Relaxed structures from a DFT study of P on B's site at the B core of the 30° Shockley partial in BAs (F-43m)

They can include metastable forms and reference structures, such as a clean host or a free molecule. Learned potentials proposed many of the starting structures, and made any amorphous part.

The defect in the dipole's cell (As288B287P, charge -2), relaxed in r2SCAN:
576
Lattice="18.0959 -16.6167 0.8433 17.1672 16.6167 -0.6945 0 0 13.5337" pbc="T T T"
As 10.557 7.961 -0.276
B 12.538 8.637 -0.16
B 24.262 8.642 -0.206
B 14.579 3.103 -0.06
B 20.441 3.111 -0.054
As 14.53 5.175 -0.113
As 20.399 5.179 -0.093
B 16.486 5.865 -0.089
B 22.337 5.878 -0.137
As 16.473 7.936 -0.095
As 22.322 7.94 -0.142
B 18.428 8.626 -0.092
As 12.569 10.721 -0.125
As 18.44 10.697 -0.062
B 14.547 11.396 -0.062
B 20.39 11.388 -0.085
As 18.507 2.413 -0.027
As 14.623 13.469 0.029
As 20.422 13.461 -0.028
B 16.58 14.166 0.031
B 12.803 0.33 0.08
As 10.901 -0.38 0.152
B 10.94 -2.468 0.254
B 9.06 -5.3 0.407
B 26.609 -5.106 0.402
As 9.05 -3.272 0.4
As 7.097 -5.929 0.506
B 5.194 -2.465 0.617
As 5.239 -0.361 0.743
B 3.345 0.351 0.83
P 28.596 -2.516 1.017
As 34.77 -0.355 0.993
B 32.858 0.353 1.047
As 3.551 2.434 1.01
B 5.562 3.108 1.084
As 28.869 -0.205 1.223
As 5.6 5.191 1.152
B 29.113 3.18 1.312
As 29.139 5.23 1.334
B 7.589 5.866 1.311
B 25.251 5.912 1.447
B 9.577 8.705 1.366
As 9.648 2.358 1.495
As 27.172 2.529 1.494
As 11.566 5.172 1.49
As 23.32 5.195 1.54
As 13.527 7.942 1.549
As 25.243 7.96 1.455
As 21.429 2.421 1.637
B 11.608 3.091 1.56
B 23.354 3.128 1.575
As 17.473 5.175 1.611
B 13.533 5.865 1.559
B 19.419 5.867 1.6
As 19.403 7.934 1.595
B 15.493 8.628 1.595
B 21.348 8.625 1.564
As 15.516 10.703 1.632
As 21.353 10.688 1.587
B 17.477 11.394 1.644
As 19.59 -0.349 1.748
As 25.379 -0.293 1.717
B 21.521 0.349 1.711
As 15.578 2.411 1.657
B 17.52 3.105 1.654
As 17.53 13.469 1.716
B 19.477 14.166 1.694
As 8.078 -0.569 1.819
As 13.77 -0.36 1.79
B 9.898 0.307 1.818
B 15.69 0.339 1.758
As 15.794 -14.173 1.868
B 17.751 -13.474 1.855
As 17.797 -11.403 1.911
B 19.759 -10.712 1.924
As 19.774 -8.639 1.944
B 15.863 -7.947 1.946
As 15.844 -5.878 1.931
B 17.789 -5.186 1.913
As 11.917 -3.143 1.943
As 17.738 -3.115 1.862
As 23.618 -3.093 1.919
B 13.841 -2.434 1.876
B 19.678 -2.422 1.851
B 25.539 -2.358 1.906
B 13.914 -10.701 1.966
As 13.918 -8.638 1.98
B 21.737 -7.95 1.981
As 21.723 -5.872 1.955
B 11.95 -5.213 1.986
B 23.682 -5.17 2.008
As 25.701 -8.643 2.121
B 10.031 -7.992 2.076
As 10.025 -5.949 2.079
B 8.082 -2.579 2.097
As 27.691 -5.784 2.166
B 6.126 -5.245 2.224
B 27.143 0.574 2.192
As 6.139 -3.19 2.265
B 29.729 -5.191 2.423
B 6.316 0.309 2.427
As 2.384 -0.355 2.51
B 31.906 -2.43 2.637
B 0.467 0.349 2.563
As 30.019 -3.139 2.693
As 31.941 -0.347 2.744
B 30.058 0.357 2.833
As 6.56 2.377 2.772
As 30.09 2.46 2.949
As 8.582 5.14 3.049
B 28.168 5.924 3.046
B 8.586 3.028 3.091
B 26.203 3.288 3.147
As 26.205 5.293 3.138
B 10.556 5.865 3.142
As 10.56 7.969 3.104
B 22.343 5.877 3.245
As 22.326 7.939 3.241
B 12.545 8.628 3.232
B 24.27 8.631 3.177
As 12.626 2.402 3.299
As 24.32 2.459 3.271
B 14.576 3.104 3.324
B 20.447 3.109 3.329
As 14.529 5.176 3.271
As 20.404 5.178 3.29
B 16.486 5.865 3.295
As 16.474 7.937 3.289
B 18.429 8.628 3.293
As 12.578 10.706 3.275
As 18.445 10.7 3.324
B 14.559 11.395 3.339
B 20.395 11.392 3.299
As 22.467 -0.337 3.437
B 18.606 0.342 3.436
B 24.353 0.369 3.367
As 18.511 2.414 3.357
As 20.436 13.466 3.357
As 18.707 -14.176 3.534
B 16.751 -2.424 3.543
As 10.865 -0.377 3.532
As 16.673 -0.351 3.463
B 12.776 0.329 3.459
As 14.686 13.47 3.463
B 16.621 14.167 3.458
B 14.857 -13.463 3.59
B 20.685 -13.477 3.555
As 14.883 -11.395 3.638
As 20.737 -11.404 3.616
B 16.832 -10.707 3.614
As 16.84 -8.637 3.633
B 18.794 -7.947 3.632
As 18.777 -5.876 3.614
B 14.863 -5.189 3.623
B 20.729 -5.184 3.628
As 14.817 -3.119 3.576
As 20.675 -3.112 3.568
B 10.933 -2.458 3.632
B 22.617 -2.408 3.576
B 22.716 -10.723 3.675
As 22.736 -8.637 3.688
B 12.943 -7.949 3.684
As 12.925 -5.886 3.673
As 24.717 -5.841 3.73
As 26.748 -3.015 3.688
As 11.003 -8.647 3.754
B 24.711 -7.94 3.778
B 9.054 -5.27 3.781
B 26.699 -5.113 3.816
As 9.036 -3.227 3.775
As 7.102 -5.929 3.888
B 5.21 -2.459 4
B 27.226 0.56 4.009
As 5.295 -0.364 4.125
B 28.818 -2.392 4.198
B 3.378 0.344 4.199
As 34.774 -0.353 4.411
As 3.561 2.427 4.389
As 28.996 -0.315 4.453
B 32.852 0.359 4.467
B 5.571 3.096 4.463
As 5.604 5.181 4.532
As 27.213 2.513 4.724
B 29.134 3.193 4.662
As 29.145 5.237 4.706
B 7.588 5.858 4.692
B 9.57 8.673 4.761
As 9.645 2.354 4.88
B 11.601 3.091 4.944
As 11.565 5.171 4.873
As 23.318 5.199 4.933
B 13.533 5.861 4.946
B 25.249 5.921 4.861
As 13.529 7.935 4.936
As 25.241 7.97 4.861
B 21.349 8.628 4.946
As 25.516 -0.28 4.984
As 15.573 2.411 5.039
As 21.426 2.423 5.029
B 17.517 3.105 5.036
B 23.35 3.133 4.967
As 17.472 5.175 4.994
B 19.419 5.867 4.982
As 19.404 7.935 4.978
B 15.496 8.623 4.981
As 15.523 10.696 5.02
As 21.356 10.692 4.97
B 17.485 11.391 5.033
As 8.043 -0.54 5.114
As 19.583 -0.348 5.149
B 15.675 0.34 5.139
B 21.507 0.35 5.118
As 17.559 13.465 5.116
B 19.501 14.165 5.089
B 17.754 -13.472 5.246
As 17.737 -3.114 5.246
B 19.678 -2.421 5.236
As 13.746 -0.357 5.176
B 9.864 0.302 5.198
As 15.796 -14.169 5.265
As 17.801 -11.401 5.297
B 13.918 -10.695 5.345
B 19.764 -10.71 5.309
As 19.78 -8.635 5.327
B 15.864 -7.944 5.329
As 15.844 -5.876 5.314
As 21.739 -5.864 5.336
B 17.788 -5.185 5.296
As 11.901 -3.133 5.328
As 23.686 -3.078 5.293
B 13.827 -2.431 5.26
B 25.669 -2.342 5.299
As 13.919 -8.634 5.363
B 21.747 -7.944 5.363
B 11.943 -5.203 5.371
B 23.708 -5.161 5.386
As 25.698 -8.656 5.506
B 10.024 -7.971 5.466
As 10.012 -5.918 5.468
B 8.076 -2.526 5.483
As 27.682 -5.84 5.571
B 6.129 -5.237 5.606
As 6.149 -3.181 5.648
B 29.672 -5.191 5.784
B 6.345 0.309 5.849
As 29.729 -3.107 5.901
As 2.419 -0.356 5.89
B 0.504 0.35 5.946
B 31.731 -2.435 5.965
As 31.818 -0.341 6.139
B 29.865 0.386 6.226
As 6.558 2.375 6.16
As 30.035 2.465 6.334
As 8.579 5.136 6.433
B 28.174 5.908 6.425
B 8.577 3.029 6.473
B 26.266 3.117 6.514
As 26.241 5.201 6.512
B 10.554 5.855 6.528
As 10.556 7.952 6.492
As 24.344 2.441 6.644
B 22.337 5.884 6.628
As 22.324 7.947 6.625
B 12.534 8.632 6.607
B 24.263 8.655 6.562
As 12.554 10.715 6.638
B 24.505 0.381 6.715
As 12.618 2.398 6.685
As 18.504 2.414 6.739
B 14.571 3.1 6.71
B 20.438 3.113 6.711
As 14.527 5.171 6.656
As 20.399 5.182 6.673
B 16.485 5.862 6.68
As 16.474 7.934 6.675
B 18.43 8.625 6.678
As 18.447 10.697 6.71
B 14.534 11.395 6.706
B 20.398 11.391 6.686
As 20.446 13.465 6.749
As 16.658 -0.351 6.843
As 22.55 -0.337 6.796
B 18.585 0.343 6.817
As 14.591 13.471 6.795
B 16.566 14.167 6.808
As 18.72 -14.176 6.917
B 20.693 -13.48 6.935
As 20.69 -3.108 6.938
B 16.738 -2.424 6.92
B 22.649 -2.408 6.944
As 10.816 -0.375 6.916
B 12.746 0.327 6.856
B 14.829 -13.47 6.977
As 14.873 -11.399 7.021
As 20.741 -11.407 6.998
B 16.827 -10.71 6.997
As 16.839 -8.638 7.015
B 18.794 -7.947 7.013
As 18.779 -5.874 6.994
B 14.858 -5.19 7.004
B 20.735 -5.182 7.006
As 14.807 -3.12 6.955
B 10.919 -2.448 7.021
B 22.717 -10.726 7.055
As 10.998 -8.653 7.134
As 22.734 -8.641 7.07
B 12.939 -7.952 7.066
As 12.92 -5.887 7.054
As 24.708 -5.849 7.12
As 26.689 -3.012 7.138
B 24.708 -7.948 7.163
B 9.04 -5.229 7.179
B 26.683 -5.124 7.21
As 9.009 -3.171 7.174
As 7.097 -5.912 7.275
B 5.22 -2.462 7.393
As 5.324 -0.373 7.516
B 28.712 -2.377 7.571
B 3.401 0.34 7.587
As 34.773 -0.355 7.761
B 32.857 0.35 7.814
As 3.563 2.425 7.772
B 5.564 3.104 7.843
As 28.856 -0.3 7.945
As 5.6 5.183 7.916
B 29.112 3.181 8.075
As 29.137 5.23 8.097
B 7.584 5.853 8.076
B 9.565 8.662 8.145
B 25.25 5.916 8.212
As 25.241 7.966 8.221
As 9.623 2.347 8.26
As 27.177 2.518 8.257
B 11.59 3.081 8.329
B 23.351 3.133 8.337
As 11.559 5.163 8.259
As 23.319 5.199 8.304
B 13.527 5.86 8.327
As 13.52 7.938 8.314
B 21.349 8.626 8.332
As 15.572 2.409 8.423
As 21.426 2.424 8.399
B 17.516 3.103 8.421
As 17.472 5.173 8.378
B 19.418 5.866 8.367
As 19.404 7.933 8.363
B 15.487 8.626 8.361
As 15.505 10.702 8.396
As 21.356 10.688 8.357
B 17.469 11.393 8.411
As 19.585 -0.349 8.506
As 25.385 -0.292 8.494
B 15.674 0.338 8.523
B 21.515 0.352 8.469
As 17.517 13.468 8.481
B 19.475 14.166 8.462
As 15.794 -14.175 8.637
B 17.752 -13.475 8.622
As 17.728 -3.115 8.615
B 13.827 -2.431 8.644
B 19.663 -2.422 8.598
As 13.745 -0.358 8.556
B 9.791 0.296 8.583
As 17.798 -11.404 8.677
B 13.912 -10.7 8.731
B 19.761 -10.714 8.689
As 13.916 -8.637 8.745
As 19.775 -8.64 8.709
B 21.74 -7.951 8.745
B 15.861 -7.947 8.71
As 15.841 -5.879 8.693
As 21.726 -5.873 8.719
B 17.784 -5.187 8.674
As 11.899 -3.132 8.708
As 23.639 -3.092 8.686
B 25.596 -2.358 8.727
B 10.024 -7.972 8.842
As 10.012 -5.919 8.845
B 11.942 -5.202 8.754
B 23.687 -5.172 8.772
As 25.693 -8.663 8.892
B 8.06 -2.524 8.916
B 27.158 0.562 8.94
As 27.67 -5.854 8.956
B 6.127 -5.242 8.997
As 6.145 -3.188 9.043
B 29.66 -5.2 9.158
B 6.27 0.325 9.229
As 29.695 -3.121 9.256
B 31.709 -2.445 9.335
As 8.08 -0.534 9.308
As 2.402 -0.356 9.268
B 0.475 0.346 9.326
As 31.898 -0.359 9.491
As 6.537 2.384 9.543
B 30.018 0.338 9.572
As 30.076 2.444 9.708
As 8.574 5.132 9.819
B 28.166 5.921 9.807
B 8.568 3.023 9.858
B 26.2 3.283 9.905
As 26.204 5.289 9.901
B 10.55 5.851 9.914
As 10.55 7.95 9.877
B 24.269 8.628 9.945
As 24.311 2.463 10.029
As 14.526 5.173 10.038
B 22.342 5.876 10.011
As 22.326 7.937 10.008
B 12.529 8.627 9.99
As 12.546 10.709 10.017
B 24.331 0.378 10.122
As 12.62 2.395 10.067
As 18.51 2.413 10.121
B 14.571 3.101 10.092
B 20.445 3.108 10.093
As 20.403 5.177 10.056
B 16.483 5.863 10.061
As 16.471 7.935 10.054
B 18.426 8.626 10.058
As 18.44 10.697 10.087
B 14.525 11.393 10.093
B 20.391 11.389 10.066
As 20.429 13.463 10.124
As 16.672 -0.352 10.222
As 22.447 -0.336 10.192
B 12.769 0.324 10.242
B 18.604 0.342 10.197
As 14.571 13.469 10.178
B 16.549 14.166 10.192
As 18.708 -14.18 10.299
B 20.686 -13.483 10.316
As 14.815 -3.12 10.336
As 20.638 -3.117 10.305
B 16.749 -2.425 10.302
B 22.557 -2.412 10.304
As 10.842 -0.376 10.305
B 14.845 -13.471 10.354
As 14.878 -11.401 10.402
As 20.734 -11.41 10.38
B 16.828 -10.711 10.379
B 22.711 -10.728 10.438
As 16.836 -8.641 10.397
B 12.942 -7.95 10.448
B 18.788 -7.952 10.395
As 12.925 -5.887 10.434
As 18.767 -5.881 10.375
B 14.862 -5.19 10.386
B 20.714 -5.189 10.385
B 10.923 -2.457 10.41
As 11.002 -8.649 10.513
As 22.726 -8.645 10.454
B 24.699 -7.954 10.546
As 24.692 -5.858 10.502
As 26.639 -3.032 10.507
B 9.052 -5.268 10.573
B 26.666 -5.136 10.587
As 9.025 -3.223 10.566
As 7.101 -5.933 10.659
B 5.204 -2.461 10.77
B 27.202 0.548 10.765
B 28.688 -2.397 10.943
As 5.272 -0.364 10.895
B 3.369 0.344 10.981
As 34.753 -0.356 11.164
As 28.958 -0.33 11.21
B 32.827 0.344 11.22
As 3.553 2.43 11.159
B 5.555 3.111 11.227
As 5.594 5.188 11.301
B 29.123 3.181 11.42
As 27.198 2.502 11.486
As 29.141 5.229 11.468
B 7.581 5.855 11.461
B 9.559 8.667 11.53
As 9.628 2.347 11.648
As 11.56 5.163 11.643
B 25.249 5.914 11.626
As 25.242 7.962 11.627
As 25.463 -0.283 11.733
B 11.596 3.079 11.713
B 23.346 3.133 11.73
As 23.317 5.197 11.698
B 13.528 5.86 11.71
B 19.419 5.865 11.748
As 13.522 7.939 11.697
As 19.402 7.932 11.744
B 15.49 8.625 11.743
B 21.347 8.622 11.713
As 21.35 10.684 11.738
As 15.577 2.41 11.804
As 21.423 2.422 11.794
B 17.519 3.104 11.802
As 17.472 5.174 11.76
As 15.511 10.699 11.775
B 17.473 11.391 11.79
B 19.473 14.164 11.839
As 13.77 -0.36 11.934
As 19.578 -0.35 11.912
B 15.69 0.338 11.903
B 21.499 0.35 11.881
As 17.524 13.464 11.855
As 15.784 -14.179 12.025
B 17.746 -13.479 12.009
As 17.732 -3.117 12.007
As 23.546 -3.095 12.009
B 13.839 -2.434 12.026
B 19.667 -2.423 11.994
B 25.433 -2.355 11.986
B 9.831 0.295 12.001
As 17.793 -11.407 12.061
B 13.914 -10.701 12.109
B 19.756 -10.717 12.073
As 13.918 -8.639 12.127
As 19.769 -8.643 12.092
B 21.731 -7.955 12.128
B 15.862 -7.948 12.093
As 15.842 -5.88 12.078
As 21.711 -5.878 12.098
B 11.95 -5.212 12.137
B 17.786 -5.188 12.061
B 23.661 -5.175 12.143
As 11.914 -3.142 12.09
B 10.031 -7.992 12.229
As 10.026 -5.95 12.229
As 25.687 -8.662 12.276
As 27.652 -5.847 12.338
B 8.063 -2.575 12.302
B 6.122 -5.251 12.375
As 6.129 -3.198 12.422
B 29.652 -5.222 12.551
As 29.717 -3.153 12.597
As 8.06 -0.564 12.601
B 6.244 0.327 12.607
B 31.704 -2.439 12.745
As 2.39 -0.357 12.652
B 0.482 0.349 12.705
As 31.806 -0.348 12.908
As 6.535 2.39 12.927
B 29.855 0.37 12.981
As 30.026 2.462 13.097
B 8.574 3.03 13.242
As 8.576 5.14 13.202
B 28.176 5.897 13.19
B 26.26 3.113 13.279
As 26.24 5.197 13.278
B 10.555 5.859 13.296
As 12.631 2.4 13.448
As 24.337 2.441 13.408
B 24.491 0.383 13.479
As 16.669 -0.353 13.611
As 22.537 -0.339 13.562
B 18.592 0.341 13.587
As 18.71 -14.178 13.682
B 14.824 -13.476 13.74
B 20.683 -13.478 13.702
As 14.819 -3.123 13.723
As 20.665 -3.11 13.708
As 26.368 -3.008 13.695
B 16.75 -2.426 13.691
B 22.605 -2.411 13.707
As 14.869 -11.403 13.787
As 20.733 -11.407 13.765
B 16.824 -10.713 13.764
B 22.708 -10.727 13.824
As 16.836 -8.641 13.782
As 22.722 -8.646 13.838
B 12.943 -7.959 13.832
B 18.79 -7.95 13.781
As 12.927 -5.894 13.82
As 18.772 -5.877 13.762
B 14.864 -5.193 13.772
B 20.724 -5.185 13.775
As 11.003 -8.667 13.899
B 24.69 -7.953 13.928
As 24.673 -5.86 13.879
